According to scalar-relativistic Hartree-Fock, the isolated neutral As–Hf diatomic system (zero of energy at infinitely separated atoms, lowest electronic state obtained) (remark: not checked against measurements) has an interatomic potential at 0.35 Å of 8228.1 eV, an interatomic potential at 0.4 Å of 5566.1 eV, an interatomic potential at 0.45 Å of 3905.2 eV, an interatomic potential at 0.5 Å of 2811.0 eV, an interatomic potential at 0.6 Å of 1497.1 eV and an interatomic potential at 0.7 Å of 822.0 eV.
According to scalar-relativistic PBE0, an isolated pair of neutral Ni and Hf atoms (lowest electronic state found, relative to the separate atoms) (remark: not checked against measurements) has an interatomic potential at 0.3 Å of 10952.8 eV, an interatomic potential at 0.35 Å of 7223.6 eV, an interatomic potential at 0.4 Å of 4856.6 eV, an interatomic potential at 0.45 Å of 3370.6 eV, an interatomic potential at 0.5 Å of 2406.1 eV and an interatomic potential at 0.6 Å of 1286.8 eV.
According to scalar-relativistic Hartree-Fock, the isolated neutral N–Tl diatomic system (zero of energy at infinitely separated atoms, lowest electronic state obtained) (remark: not checked against measurements; lacks spin-orbit coupling, which matters here) has an interatomic potential at 1.4 Å of 12.37 eV, an interatomic potential at 1.5 Å of 8.307 eV, an interatomic potential at 1.6 Å of 5.263 eV, an interatomic potential at 1.8 Å of 2.035 eV and an interatomic potential at 2 Å of 0.590 eV.
According to scalar-relativistic Hartree-Fock, the isolated neutral N–Se diatomic system (zero of energy at infinitely separated atoms, lowest electronic state obtained) (remark: not checked against measurements) has an interatomic potential at 0.9 Å of 66.34 eV, an interatomic potential at 1 Å of 38.16 eV, an interatomic potential at 1.1 Å of 20.94 eV, an interatomic potential at 1.2 Å of 10.78 eV, an interatomic potential at 1.3 Å of 5.022 eV and an interatomic potential at 1.4 Å of 1.962 eV.
At the scalar-relativistic MP2 level, the isolated neutral Ar–Zr diatomic system (zero of energy at infinitely separated atoms, lowest electronic state obtained) (remark: not checked against measurements) shows an interatomic potential at 2.4 Å of 0.807 eV, an interatomic potential at 2.6 Å of 0.478 eV, an interatomic potential at 2.8 Å of 0.327 eV and an interatomic potential at 3 Å of 0.241 eV.
According to scalar-relativistic Hartree-Fock, the isolated neutral Y–Tl diatomic system (zero of energy at infinitely separated atoms, lowest electronic state obtained) (remark: not checked against measurements; lacks spin-orbit coupling, which matters here) has an interatomic potential at 1.8 Å of 14.73 eV, an interatomic potential at 2 Å of 7.452 eV, an interatomic potential at 2.2 Å of 3.505 eV, an interatomic potential at 2.4 Å of 1.334 eV and an interatomic potential at 2.6 Å of 0.171 eV.
At the scalar-relativistic LDA level, an isolated pair of neutral Cu and Pb atoms (lowest electronic state found, relative to the separate atoms) (remark: not checked against measurements; lacks spin-orbit coupling, which matters here) shows an interatomic potential at 1.6 Å of 10.20 eV, an interatomic potential at 1.8 Å of 2.031 eV, an interatomic potential at 2 Å of -1.297 eV and an interatomic potential at 2.2 Å of -2.529 eV.
According to scalar-relativistic PBE0, the isolated neutral Co–Tc diatomic system (zero of energy at infinitely separated atoms, lowest electronic state obtained) (remark: not checked against measurements) has an interatomic potential at 2 Å of -1.398 eV.
According to scalar-relativistic ωB97M-V, an isolated pair of neutral Au and Hg atoms (lowest electronic state found, relative to the separate atoms) (remark: not checked against measurements) has an interatomic potential at 1.6 Å of 29.71 eV, an interatomic potential at 1.8 Å of 11.87 eV, an interatomic potential at 2 Å of 4.188 eV, an interatomic potential at 2.2 Å of 1.034 eV, an interatomic potential at 2.4 Å of -0.135 eV and an interatomic potential at 2.6 Å of -0.469 eV.
At the scalar-relativistic PBE0 level, the isolated neutral C–Hf diatomic system (zero of energy at infinitely separated atoms, lowest electronic state obtained) (remark: not checked against measurements; lacks spin-orbit coupling, which matters here) shows an interatomic potential at 1.4 Å of 0.287 eV, an interatomic potential at 1.5 Å of -2.283 eV and an interatomic potential at 1.6 Å of -3.760 eV.
At the scalar-relativistic MP2 level, the isolated neutral I–Os diatomic system (zero of energy at infinitely separated atoms, lowest electronic state obtained) (remark: not checked against measurements; lacks spin-orbit coupling, which matters here) shows an interatomic potential at 2 Å of 0.846 eV, an interatomic potential at 2.2 Å of -1.645 eV and an interatomic potential at 2.4 Å of -2.342 eV.
According to scalar-relativistic CCSD(T), the isolated neutral P–Xe diatomic system (zero of energy at infinitely separated atoms, lowest electronic state obtained) (remark: not checked against measurements) has an interatomic potential at 1.8 Å of 8.523 eV, an interatomic potential at 2 Å of 4.378 eV, an interatomic potential at 2.2 Å of 2.589 eV, an interatomic potential at 2.4 Å of 1.873 eV, an interatomic potential at 2.6 Å of 1.419 eV and an interatomic potential at 2.8 Å of 0.808 eV.
At the scalar-relativistic Hartree-Fock level, an isolated pair of neutral C and Xe atoms (lowest electronic state found, relative to the separate atoms) (remark: not checked against measurements) shows an interatomic potential at 0.15 Å of 10585.1 eV, an interatomic potential at 0.2 Å of 6139.0 eV, an interatomic potential at 0.25 Å of 3810.8 eV, an interatomic potential at 0.3 Å of 2516.4 eV, an interatomic potential at 0.35 Å of 1759.0 eV and an interatomic potential at 0.4 Å of 1280.3 eV.
According to scalar-relativistic r2SCAN, the isolated neutral Na–Se diatomic system (zero of energy at infinitely separated atoms, lowest electronic state obtained) (remark: not checked against measurements) has an interatomic potential at 0.2 Å of 7180.5 eV, an interatomic potential at 0.25 Å of 4543.8 eV, an interatomic potential at 0.3 Å of 2978.9 eV, an interatomic potential at 0.35 Å of 2021.8 eV, an interatomic potential at 0.4 Å of 1416.7 eV and an interatomic potential at 0.45 Å of 1024.5 eV.
At the scalar-relativistic ωB97M-V level, the isolated neutral V–Ga diatomic system (zero of energy at infinitely separated atoms, lowest electronic state obtained) (remark: not checked against measurements) shows an interatomic potential at 0.6 Å of 641.7 eV, an interatomic potential at 0.7 Å of 374.8 eV, an interatomic potential at 0.8 Å of 233.3 eV, an interatomic potential at 0.9 Å of 149.4 eV, an interatomic potential at 1 Å of 95.51 eV and an interatomic potential at 1.1 Å of 60.80 eV.
At the scalar-relativistic Hartree-Fock level, the isolated neutral Al–Ar diatomic system (zero of energy at infinitely separated atoms, lowest electronic state obtained) (remark: not checked against measurements) shows an interatomic potential at 1.5 Å of 11.89 eV, an interatomic potential at 1.6 Å of 8.350 eV, an interatomic potential at 1.8 Å of 4.361 eV, an interatomic potential at 2 Å of 2.467 eV, an interatomic potential at 2.2 Å of 1.484 eV and an interatomic potential at 2.4 Å of 0.922 eV.